Simulation summary

cubic Sc-Ta-Fe compound ScTaFe$_{4}$ (F$\bar{4}$3m), neutral missing Sc atom (VSc), 24 atoms per supercell, pure elements as reference
functional: r2SCAN+rVV10
formation energy E$_{f}$: 3.90 eV

tetragonal Ti-Mn-Pd compound Ti$_{2}$MnPd$_{9}$ (P4/mmm), Re substituting for Mn (ReMn), site fraction 1/4
functional: r2SCAN+rVV10
substitution energy E$_{sub}$: 2.16 eV